Calculated properties

According to HSE06 hybrid DFT, SrNiF5 (P21/c) has a computed band gap of 3.95 eV.

At the r²SCAN+rVV10 level, Ba3As2 (P-3m1) shows a mean Bader charge (Ba) of 1.26 e and a mean Bader charge (As) of -1.89 e.

At the r2SCAN meta-GGA level, InAu$_{14}$Cr (Amm2, no. 38) shows a quadrupole coupling size (In) of 81.4 MHz and a highest NQR line (In) of 13.5 MHz.

According to r2SCAN meta-GGA, Pt$_3$Rh$_4$Mo$_2$ (C2/m, no. 12) has a mean Bader basin volume (Mo) of 12.3 Å³, a mean Bader basin volume (Rh) of 14.3 Å³ and a mean Bader basin volume (Pt) of 16.4 Å³.

At the r2SCAN meta-GGA level, Pd$_6$Mg$_2$Te (P$\bar{6}$2m, no. 189) shows a bulk modulus of 126 GPa.

At the r2SCAN meta-GGA level, Cu$_4$SrAs$_2$ (R$\bar{3}$m, no. 166) shows a reflectance (450 nm) of 44 %, a reflectance (550 nm) of 49 %, a reflectance (633 nm) of 49 % and a reflectance (650 nm) of 49 %.

According to r2SCAN meta-GGA, PbRhCeH$_2$ (P6$_3$/mmc, no. 194) has a unscreened plasma energy of free electrons of 3.21 eV, a least unscreened plasma energy over polarisations of 2.71 eV, a lowest plasmon of 13.11 eV, a sunlight absorbed by an opaque piece of 54 %, a daylight through a 10 nm film of 47 % and a width of hyperbolic range of 0.00 eV.

At the r²SCAN+SOC level, Ba$_2$SeF$_2$ (Fddd, no. 70) shows a valence spin splitting of 0.00 meV, a valence spin splitting coefficient α of 0.00 eV Å, a conduction spin splitting of 0.00 meV and a conduction spin splitting coefficient α of 0.00 eV Å.

According to r²SCAN+rVV10, NpKTe$_2$ (R$\bar{3}$m, no. 166) has a mean Bader basin volume (K) of 22.4 Å³, a mean Bader basin volume (Np) of 24.1 Å³ and a mean Bader basin volume (Te) of 50.4 Å³.

At the r2SCAN meta-GGA level, SnCrRh$_2$ (P4/mmm, no. 123) shows an electrons per atom (filled shells, Rh 4d) of 8.5, a band centre from the Fermi level (filled shells, Rh 4d) of -2.75 eV, an electrons per atom (filled shells, Cr 3d) of 4.8, a band centre from the Fermi level (filled shells, Cr 3d) of -1.98 eV, an electrons per atom (filled shells, Sn 5s) of 1.3 and a band centre from the Fermi level (filled shells, Sn 5s) of -8.69 eV.

According to r2SCAN meta-GGA, Al$_2$LaBaGe (Cmcm, no. 63) has an absorption of a small sphere in water (400 to 700 nm) of 15 μm²/μm³ and an absorption of a small sphere in water (700 to 1350 nm) of 5.9 μm²/μm³.

According to r2SCAN meta-GGA, MgHfGa (P63/mmc) has a permittivity at 633 nm (ε1) of 7.0 and a permittivity at 633 nm (ε2) of 19.

At the r2SCAN meta-GGA level, CrN (P6$_3$/mmc, no. 194) shows a wavelength (dip in reflectance) of 650 nm and a reflectance (dip in reflectance) of 42 %.

According to HSE06 hybrid DFT, EuMgNiH4 (P213) has a computed band gap of 2.08 eV.

At the r2SCAN meta-GGA level, K2NiF4-type ZnRb$_2$F$_4$ (I4/mmm, no. 139) shows a mean Bader basin volume (Rb) of 24.6 Å³, a mean Bader basin volume (Zn) of 8.5 Å³ and a mean Bader basin volume (F) of 14.6 Å³.

According to r²SCAN+rVV10, AgSrSb (P6$_3$/mmc, no. 194) has an energy above hull of 0.0 meV/atom, a cohesive energy of 3.51 eV/atom, a density of 6.27 g/cm³ and a formation energy with spin-orbit coupling of -0.870 eV/atom.

According to r²SCAN+rVV10, ordered Cs$_{0.5}$Rb$_{1.5}$Se (Pmc2$_1$, no. 26) has a mean Bader basin volume (Cs) of 40.6 Å³, a mean Bader basin volume (Rb) of 30.6 Å³ and a mean Bader basin volume (Se) of 50.6 Å³.

According to r²SCAN+rVV10, La2Co (C2/m) has a mean interband ε2 from 800 to 2500 nm of 41.

According to r²SCAN+U, Ti$_6$Sr$_2$O$_{13}$ (C2/m, no. 12) has a log moment slope with log volume of 1.82 and a hydrostatic bulk modulus of 126 GPa.

According to r2SCAN meta-GGA, Al$_2$Cu$_4$ZrSc (P4/mmm, no. 123) has a wavelength (dip in reflectance) of 440 nm and a reflectance (dip in reflectance) of 34 %.

According to r²SCAN+rVV10, PuScNaBr$_6$ (P$\bar{3}$1c, no. 163) has an electron density of states mass of 6.8 m_e, an effective density of conduction states at 300 K of 4.4e+20 per cm³, a distance to the next conduction band of its spin of 0.00 eV, a distance to the conduction bottom of the other spin of 0.35 eV, a hole mass of 15 m_e and a hole density of states mass of 6.7 m_e.

According to r2SCAN meta-GGA, Pd$_7$Mg$_3$ (C2/m, no. 12) has a colour CIELAB (L*) of 82, a colour CIELAB (a*) of -1, a colour CIELAB (b*) of 3 and a colour CIELAB (C*) of 3.

At the r²SCAN+U level, Mn$_3$WP$_6$O$_{24}$ (R3, no. 146) shows a magnetisation of 0.084 T.

At the r²SCAN+rVV10 shifted to the HSE06 gap level, K2CeBr4Cl2 (C2/m) shows a refractive index at long wavelengths of 1.85, an electronic permittivity of 3.42, a refractive index at 589 nm of 1.94, a birefringence at long wavelengths of 0.063, a birefringence at 589 nm of 0.096 and an onset of direct absorption at 1 per μm of 2.88 eV.

According to r²SCAN+rVV10, La2OSe2 (Cmc21) has an electron density of states mass of 0.66 m_e, an effective density of conduction states at 300 K of 1.3e+19 per cm³, a distance to the next conduction band of 0.65 eV, a hole mass of 1.9 m_e, a hole density of states mass of 5.6 m_e and an effective density of valence states at 300 K of 3.3e+20 per cm³.

At the r2SCAN meta-GGA level, Ni$_2$La$_3$Si$_4$ (C2/m, no. 12) shows an interband ε2 (3 eV) of 12 and an interband ε2 (5 eV) of 10.

At the r2SCAN meta-GGA level, Ta2RuPd (P4/mmm) shows a states at the Fermi level of 0.70 per eV per atom.

At the r2SCAN meta-GGA level, Yb2Pb (P63/mmc) shows an elastic constant (C11) of 80.5 GPa, an elastic constant (C12) of 41.0 GPa, an elastic constant (C13) of 15.5 GPa, an elastic constant (C33) of 71.4 GPa and an elastic constant (C44) of 29.9 GPa.

According to r²SCAN+rVV10, Y$_5$SrTe$_6$ (C2/m, no. 12) has a nearest neighbours (Y–Te) of 3.05 Å and a nearest neighbours (Sr–Te) of 3.16 Å.

At the r2SCAN meta-GGA level, CuCaGe$_3$ (I4mm, no. 107) shows an electrons per atom (filled shells, Cu 3d) of 9.7, a band centre from the Fermi level (filled shells, Cu 3d) of -4.04 eV, an electrons per atom (filled shells, Ge 4s) of 1.6, a band centre from the Fermi level (filled shells, Ge 4s) of -8.60 eV, an electrons per atom (filled shells, Ge 4p) of 3.0 and a band centre from the Fermi level (filled shells, Ge 4p) of -3.75 eV.

At the r2SCAN meta-GGA level, diaspore-type ScO$_2$H shows a hole mass (along a) of 1.9 m_e, a hole mass (along b) of 2.4 m_e and a hole mass (along c) of 3.0 m_e.

According to r²SCAN+rVV10, AgAsSe (Pnma) has a states at the Fermi level of 0.076 per eV per atom.